First-principles data

We ran DFT-PBEsol on CsRu$_{2}$AsP [Cmcm] and found that its enthalpy of formation is -0.51 eV/atom.